Computed values

With r2SCAN+rVV10 and r2SCAN, we obtain for Sn2Mg2AsP3 [C2] (remark: signs depend on the cell's orientation) a piezoelectric constant e14 of 0.07 C/m2, a piezoelectric constant e16 of -0.12 C/m2, a piezoelectric constant e21 of -0.09 C/m2, a piezoelectric constant e22 of -0.02 C/m2, a piezoelectric constant e23 of 0.13 C/m2 and a piezoelectric constant e25 of 0.07 C/m2.
With DFT (r2SCAN), we obtain for LaGeS3 [P21/c] (at 300 K) an a-axis phonon thermal conductivity κph of 1.3 W/(m K), a lattice thermal conductivity κl in the b direction of 1.6 W/(m K) and a κL,c of 1.3 W/(m K).
With DFT (r2SCAN), we obtain for HgAl2S4 [I-4] an enthalpy of formation of -0.99 eV atom⁻¹.
With DFT (r2SCAN), we obtain for Al4SiO8 [C2/m] a highest polar longitudinal optical phonon frequency of 994 cm^-1.